Simulation summary

Calculations on orthorhombic Mo3S8Zr (Imm2) with rev-vdW-DF2 yield a cell volume per atom of 19 Å3/atom.